DFT results

fluorinated m-HfO2(-111) at a coverage of 18.3 F atoms nm⁻², surface Hf atom (bonded to 3 O and 4 F, and to C of the adsorbate; 2.2 Å below the adsorbate-free surface's top heavy atom) beside intact adsorbed AlMe3, coverage 0.76 per nm²; HSE06 ΔSCF on r2SCAN+rVV10 geometries (remark: its lab check passed, but had no case like this; the surface is metastable, as it has a lower form; partly dissociated, with a bond stretched by over 18%; at best metastable, as a reacted form is lower; a bond of the surface opens; less sure, as electrons probably drifted into a level that the hole pulls down; less sure for a transition metal in a compound); binding energy offset of the hafnium 4f7/2 photoemission peak from the substrate's own peak: 0.57 eV